DFT results

Formula	Space group	System	observed	Functional	Result
NaYbNiH<sub>4</sub>	I4mm	-	-	r2SCAN	enthalpy of formation -0.36 eV atom⁻¹
A15 Nb<sub>3</sub>Pb	-	-	-	r2SCAN	net magnetization 0.00 μB per atom
CaLuPd	P-62m	-	-	PBE	volumetric mass density 6.91 g/cm³; decomposition energy (negative if stable) 69 meV/atom; cohesive energy (E<sub>coh</sub>) 3.81 eV atom⁻¹; density of states at the Fermi level 1.07 per eV per atom
MoP2Se2	P3m1	-	-	HSE06	theoretical smallest direct band-gap energy E<sub>g</sub>,dir 1.94 eV
ordered Ga<sub>0.5</sub>Al<sub>0.5</sub>As	P3m1	-	-	G0W0 from r2SCAN	smallest direct quasiparticle gap from G0W0 on top of r2SCAN 2.01 eV; minimum direct gap minus fundamental gap from G0W0 on top of r2SCAN 0.00 eV
SnBrF	P21/m	-	-	optB86b-vdW	volume per atom 25.7 Å³ per atom
AgZnIn<sub>4</sub>	I422	-	-	r2SCAN	volumetric mass density 7.89 g/cm³; cohesive energy (E<sub>coh</sub>) 2.33 eV atom⁻¹; density of states at the Fermi level 0.364 per eV per atom
Sc2Ni4PbSn	P4/mmm	-	-	r2SCAN	volume per atom 15.3 Å³ per atom
PbHg2I6	P1	-	-	a switching path	ideal switching field 7.3 MV/cm
Th<sub>2</sub>Pd<sub>3</sub>Ge<sub>4</sub>	Cmcm	-	-	r2SCAN	enthalpy of formation -0.79 eV atom⁻¹
SnTe	P6<sub>3</sub>/mmc	-	SnTe (cubic, Fm-3m): formation enthalpy = -61.1 kJ/mol, or -0.317 eV/atom	r2SCAN+rVV10	enthalpy of formation -0.22 eV atom⁻¹
LuAl<sub>3</sub>(BO<sub>3</sub>)<sub>4</sub>	R32	temperature: 300	-	Boltzmann equation in r2SCAN	average lattice thermal conductivity at 300 K (r2SCAN) 9.7 W/m·K; minimum principal component of κ<sub>ph</sub>(300 K) from the BTE at the r²SCAN level 9.50 W/m·K; κ<sub>ph</sub> anisotropy ratio (max/min, 300 K, r2SCAN-BTE) 1.07; average phonon linewidth-to-frequency ratio at 300 K from the Boltzmann transport equation with r2SCAN 1.0 %; off-diagonal share of the lattice thermal conductivity at 300 K from r2SCAN Boltzmann transport 6 %
Zr<sub>2</sub>Al<sub>4</sub>C<sub>5</sub>	R-3m	-	-	r2SCAN	enthalpy of formation -0.51 eV atom⁻¹
GeWO<sub>4</sub>	C2/m	-	-	r2SCAN+U	net magnetization 0.00 μB per atom
rhombohedral CsGeBr<sub>3</sub>	-	-	-	r2SCAN+rVV10	theoretical smallest direct band-gap energy E<sub>g</sub>,dir 1.16 eV
AsTeI	R3m	-	-	r2SCAN+rVV10	theoretical Kane energy E<sub>P</sub> of the lowest direct interband transition 2.07 eV